crystal  space group  case  theory  remark  result
Sb2SSeI2  P2_1/m, #11  titanium on the antimony site (Ti_Sb) (3-fold site), 1/8 substitution  PBE+D3(BJ)  -  unit-cell parameter a 8.564 Å; unit-cell parameter b 4.055 Å; c 10.34 Å; average nearest-neighbor distance at the 3-coordinate dopant site 2.401 Å; ΔV/V (per-atom volumes) 0.307 %
ordered InSe0.5S0.5  P-3m1, #164  two-dimensional crystal, 1 monolayer  HSE06@PBE  doubtful  E_vac − E_CBM 4.12 eV
PbGe5  C2/m  (001) surface, 9.8 Å film  DFT (PBE)  -  near-Fermi-level density of states (DOS, window half-width ≈ 0.2 eV) 0.340 states/eV per atom
A-type Lu2O3  P-3m1  (0001) surface, 17.3 Å film  DFT (PBEsol)  doubtful: it includes the strain energy of another functional's geometry  γ_surf 0.92 J m-2